| crystal | symmetry | system | functional | remark | surface energy per unit area [J/m²] |
|---|---|---|---|---|---|
| ZnAlON | Pmc21 | (012) surface | r2SCAN | may be polar | 1.9 |
| C4P2F12 | P21/c | (12-1) face | r2SCAN+rVV10 | - | 0.1 |
| zirconium copper germanide (ZrCuGe) | Pnma | (210) face | PBEsol | - | 1.7 |
| lithium barium magnesium germanide (Li2BaMg2Ge2) | R-3m | (01-12) face | r2SCAN+rVV10 | - | 0.8 |
| calcium zinc aluminum oxide (Ca3ZnAl4O10) | Pca21 | (201) face | r2SCAN | perhaps lowered by a distortion | 1.4 |
| strontium calcium germanide (SrCaGe) | Pnma | (101) face | r2SCAN+rVV10 | - | 0.8 |
| niobium telluride (NbTe5) | Cmcm | (041) face | r2SCAN+rVV10 | - | 0.2 |
| PbSn3 | P-4m2 | (101) surface | r2SCAN | - | 0.5 |
| zirconium germanide (Zr5Ge3) | P63/mcm | (10-10) face | r2SCAN | - | 2.0 |
| manganese iron tungsten oxide (Mn2FeWO6) | R3 | (0001) face | r2SCAN | - | 0.6 |
| vanadium molybdenum oxide (VMo2O6) | P42/mnm | (110) face | r2SCAN+U+rVV10 | - | 1.1 |
| intermetallic Ti4V3Mn5 | Amm2 | (011) face | r2SCAN | - | 2.2 |
| intermetallic WCr2 | I4/mmm | (114) face | r2SCAN | - | 3.2 |
| Cu2HgSnSeS3 | Cm | (001) face | r2SCAN | - | 0.3 |
| zirconium aluminum carbide (Zr4AlC3) | P63/mmc | (10-11) face | r2SCAN | - | 2.1 |
| Zr8C4O3 | C2/m | (20-1) face | PBEsol | - | 1.8 |